Simulation summary

GGA-PBEsol run on ZrTe2, two-dimensional crystal, -0.5% uniaxial strain along a shortest lattice vector finished: ⟨dNN⟩ = 2.875 angstrom, thickness t measured between outermost atomic centres = 3.637 angstrom, shortest center-to-vertex distance in the Te coordination polyhedron = 2.875 angstrom, first-shell Te bond distance (max.) = 2.878 angstrom, in-plane lateral strain = 0.117 %
GGA-PBEsol run on C15 RbBi2, on the lattice of KBi2 finished: ⟨dNN⟩ = 3.534 angstrom, mean distance d_avg of the 16 nearest atoms from the Rb site = 3.962 angstrom
GGA-PBE run on CoB in Cmcm, +2.4% uniaxial strain along [100], other dimensions held finished: ⟨dNN⟩ = 1.959 angstrom, shortest center-to-vertex distance in the B coordination polyhedron = 1.838 angstrom, first-shell B bond distance (max.) = 2.163 angstrom
GGA-PBEsol run on Sc2InGaO6 in R3, -3% uniaxial strain along [0001], other dimensions held finished: ⟨dNN⟩ = 1.999 angstrom, shortest center-to-vertex distance in the O coordination polyhedron = 1.944 angstrom, first-shell O bond distance (max.) = 2.252 angstrom
GGA-PBE run on K3CuCr2O8 in P-3m1, on the lattice of K3NaCr2O8 finished: ⟨dNN⟩ = 1.965 angstrom, mean distance d_avg of the 6 nearest atoms from the Cu site = 2.270 angstrom
GGA-PBEsol run on In2Al2N3P in Pm, on the lattice of Ga2Al2N3P finished: ⟨dNN⟩ = 1.963 angstrom, mean distance d_avg of the 4 nearest atoms from the In site = 2.141 angstrom
GGA-PBE run on GeSb2Te4, two-dimensional crystal, +1% uniaxial strain along a shortest lattice vector finished: ⟨dNN⟩ = 2.981 angstrom, thickness t measured between outermost atomic centres = 11.09 angstrom, shortest center-to-vertex distance in the Ge coordination polyhedron = 2.829 angstrom, first-shell Ge bond distance (max.) = 2.843 angstrom, in-plane lateral strain = -0.237 %
GGA-PBEsol run on HfSnO4 in Cmmm, +1.6% biaxial strain in the (010) plane, other dimensions held finished: ⟨dNN⟩ = 2.091 angstrom, shortest center-to-vertex distance in the Sn coordination polyhedron = 2.095 angstrom, first-shell Sn bond distance (max.) = 2.116 angstrom